Calculated properties

monoclinic PbB<sub>2</sub>S<sub>2</sub>OF<sub>2</sub> (space group Cm) | r2SCAN+rVV10 (remark: doubtful: the cell and its end members may not have kept one structure) | PbB<sub>2</sub>O<sub>3</sub>F<sub>2</sub>–PbB<sub>2</sub>S<sub>3</sub>F<sub>2</sub> mixing energy (P31m endmembers as reference) 58.50 meV/atom
monoclinic PbB<sub>2</sub>SO<sub>2</sub>F<sub>2</sub> (space group Cm) | BEEF-vdW (remark: doubtful: the cell and its end members may not have kept one structure) | PbB<sub>2</sub>O<sub>3</sub>F<sub>2</sub>–PbB<sub>2</sub>S<sub>3</sub>F<sub>2</sub> mixing energy (P31m endmembers as reference) 33.26 meV/atom